Simulation summary

crystal & space group & case & functional & remark & result \\
\hline
LaYGa₂Al₂ & P-3m1, No. 164 & neutral vacancy on the lanthanum sublattice, supercell of 24 atoms & r2SCAN+D3(BJ) & - & electronic density of states near the Fermi level (within about 0.4 eV) 0.534 states/eV per atom \\
Mg2Au2Ag & P4/mbm & neutral Au-on-Mg antisite, 30-atom cell & vdW-DF2 & - & electronic density of states near the Fermi level (within about 0.4 eV) 0.322 states/eV per atom \\
NbPt3 & Pmmn & - & r2SCAN+SOC & - & electronic density of states near the Fermi level (within about 0.4 eV) 0.561 states/eV per atom \\
TaMoN & P4/nmm, No. 129 & lithium replacing tantalum, 1 out of 8 & r2SCAN meta-GGA & - & electronic density of states near the Fermi level (within about 0.4 eV) 0.309 states/eV per atom \\
CaY₂Ag₆ & P6/mmm, No. 191 & neutral hydrogen interstitial, supercell of 27 atoms & HSE06 hybrid DFT & - & electronic density of states near the Fermi level (within about 0.4 eV) 0.466 states/eV per atom \\
Pd4PtAg3 & Pm & - & DFT (PBEsol) & - & electronic density of states near the Fermi level (within about 0.4 eV) 0.870 states/eV per atom; E_mix (ref. Pt₅Ag₃ and Pd₅Ag₃, both Amm2) -3.357 meV/atom \\
Mg8Ag2In & Imm2 & - & DFT (PBEsol) & - & electronic density of states near the Fermi level (within about 0.4 eV) 0.331 states/eV per atom \\
MgV2O4 & I41/amd & Cu substituting for Mg, 1 in 4 & vdW-DF2 & not the ground state & electronic density of states near the Fermi level (within about 0.4 eV) 0.608 states/eV per atom; spin polarization ratio near the Fermi energy 92.89 %; net magnetic moment of the simulation cell (spin only) 14.94 Bohr magnetons; largest atomic spin magnetic moment 1.740 Bohr magnetons \\
TiPt₂S₅Se & P3m1, No. 156 & - & rVV10 & - & electronic density of states near the Fermi level (within about 0.4 eV) 0.207 states/eV per atom \\
Mo₃Cr & Pm-3n, No. 223 & neutral vacancy on the chromium sublattice, supercell of 32 atoms & HSE06 hybrid DFT & - & electronic density of states near the Fermi level (within about 0.4 eV) 0.543 states/eV per atom \\
Y₅Bi₄S & I4/m, No. 87 & neutral vacancy on the bismuth sublattice, supercell of 30 atoms & r2SCAN meta-GGA & - & electronic density of states near the Fermi level (within about 0.4 eV) 0.325 states/eV per atom \\
TaNbC & P3m1, No. 156 & - & WC & - & electronic density of states near the Fermi level (within about 0.4 eV) 0.378 states/eV per atom \\
AlB2-type TiB₂ & P6/mmm, No. 191 & - & LDA (VWN) & - & electronic density of states near the Fermi level (within about 0.4 eV) 0.143 states/eV per atom \\
TiIr₂ & Pnma, No. 62 & - & r2SCAN meta-GGA & - & electronic density of states near the Fermi level (within about 0.4 eV) 0.572 states/eV per atom \\
Sr₂Ni₃ & Cmce, No. 64 & - & HSE12 & - & electronic density of states near the Fermi level (within about 0.4 eV) 0.290 states/eV per atom \\
Ca₃Pd₄Al₄ & I-42m, No. 121 & neutral aluminum antisite on the palladium site, supercell of 33 atoms & optB88-vdW & - & electronic density of states near the Fermi level (within about 0.4 eV) 0.438 states/eV per atom \\